{"compound": "cubic diamond (carbon)", "system": "substitutional vanadium, total magnetic moment 0 μB for q = +1 and 1 μB for q = 0", "method": "HSE", "remark": "such values missed their lab check", "PL band width W(0 K) for electron capture by the +1 state [eV]": 0.19}
{"compound": "corundum (aluminum oxide)", "system": "Nb substituting for Al, total magnetic moment 2 μB for q = 0 and 3 μB for q = -1", "method": "r²SCAN", "remark": "such values missed their lab check", "luminescence band width at 0 K for capture of a hole by the defect with charge -1 [eV]": 0.72}
{"compound": "m-zirconium dioxide", "system": "Se substituting for O, O site, CN = 3 (Zr), d_avg = 2.09 Å, M = 1 μB (q = +1), 0 μB (q = 0)", "method": "r²SCAN", "remark": "it has rearranged away from the named sites; one charge is never the lowest (negative U); such values missed their lab check", "PL band width W(0 K) for electron capture by the +1 state [eV]": 0.52}
{"compound": "c-boron nitride", "system": "N antisite on the B site, N↑ − N↓ equivalent to 1 μB at q = -1 and 0 μB at q = -2, higher-lying local minimum at q = -2", "method": "r²SCAN", "remark": "such values missed their lab check", "luminescence band width at 0 K for capture of a hole by the defect with charge -2 [eV]": 0.59}
{"compound": "diamond cubic silicon", "space_group": "Fd-3m, no. 227", "system": "Bi–C complex (Bi_Si–C_Si), total magnetic moment 1 μB for q = 0 and 0 μB for q = -1", "method": "HSE", "remark": "such values missed their lab check", "luminescence band width at 0 K for capture of a hole by the defect with charge -1 [eV]": 0.16}
{"compound": "rutile SnO2", "space_group": "P42/mnm", "system": "Ni on Sn's site, net spin 1 μB at charge +1 and 0 μB at charge 0", "method": "DD-r2SCAN", "remark": "a lower electronic state was found; such values missed their lab check", "PL band width W(0 K) for electron capture by the +1 state [eV]": 0.50}